Calculated properties

## CdAg2S4 (I4_1/a)
PBEsol results
remark: doubtful: the gap is so narrow that the bands may be crossed or inverted
calculated smallest direct gap: 0.245 eV

## mercury difluoride (Pnma), +1% uniaxial strain along [100]
HSE06 results
calculated band gap: 2.72 eV

## Ge2SiC (P3m1)
PBEsol results
formation energy: 0.44 eV/atom

## distrontium stannate (Cmce), at 5 GPa
r2SCAN results
lowest optical phonon at the zone centre (negative if imaginary): 41.06 cm⁻¹